| formula | space group | system | functional | remark | result |
|---|---|---|---|---|---|
| diamond cubic silicon | Fd3̄m | Ge_Si–As_Si | HSE06 | - | Eb (positive means attraction) for Fermi energy at the valence band edge 0.01 eV; Eb (positive means attraction) for Fermi energy at mid-gap 0.01 eV; Eb (positive means attraction) for Fermi energy at the conduction band edge 0.01 eV; Eb (positive means attraction) for neutral pair from neutral constituents 0.01 eV |
| (010)-oriented In₆Ba₄O₁₃ surface | Iba2 | InO-terminated, with O beneath, from the bulk band edges | r²SCAN | - | ionization potential (IP) 5.35 eV |
| SnTe₀.₁Se₀.₉ | Pnma | random alloy | r2SCAN+rVV10 | - | volume 27.7 Å³ per atom |
| MgMoN2 | P63/mmc | Mg and Mo on each other's sites, charge: 0 | r²SCAN | - | total energy change on exchanging the positions of two nearby atoms 5.75 eV |
| FeBiLaCaO₆ | Pc | - | r2SCAN+U | - | Fermi-level density of states g(EF) in the presence of SOC 0.07 per eV per atom |
| IGZO | P2/m | N_O–Al_Ga, an ordered alloy | r²SCAN | Al_Ga–N_O(+5) may not be converged; N_O(+5) may not be converged | Eb (positive means attraction) for Al_Ga[0] + N_O[5+] -> (Al_Ga-N_O)[5+] -0.01 eV |
| (102̄)-oriented BaSb₂ surface | P2₁/m | Sb-terminated, with BaSb beneath | r2SCAN+rVV10 | - | electron work function 3.30 eV |
| V₂MnTeO₇ | P1̄ | neutral Va_O, site 2i at 0.29 0.73 0.94, O-rich | r2SCAN+U | - | ΔM_tot 0.0 μB |
| (110)-oriented rock salt strontium sulfide surface | Fm3̄m | SrS-terminated, with SrS beneath | r2SCAN+rVV10 | - | shift of the outer Sr atoms toward the vacuum, relative to the slab midplane -0.15 Å; shift of the outer S atoms toward the vacuum, relative to the slab midplane -0.04 Å |
| Al₃GaP₄ | P4̄3m | vanadium-on-Ga substitution | HSE06 | - | zero-phonon line energy E_ZPL for capture of a hole by the defect with charge -1 1.91 eV; Franck–Condon relaxation energy on hole trapping by the -1 charge state 0.19 eV; average phonon energy ⟨ħω⟩ for hole trapping at a defect of charge -1 43 meV; HR factor S, lower limit (h⁺ capture, charge state -1) 4.5; classical barrier ΔEb for non-radiative hole capture in the -1 charge state 3.80 eV; vertical emission energy for radiative hole capture by the -1 state 1.72 eV |
| digallium pentatelluride | I4/m | I_Te, site 8h at 0.19 0.33 0, in the growth that favours it most | r2SCAN+rVV10 with HSE06 band edges | further charges may be stable | formation energy ΔEf with the Fermi level at the center of the bandgap 1.25 eV |
| (101̄1)-oriented 2H-cuprous aluminate surface | - | terminated by a half layer of Al, with O beneath | r²SCAN | - | shift of the outer Al atoms toward the vacuum, relative to the slab midplane -0.47 Å |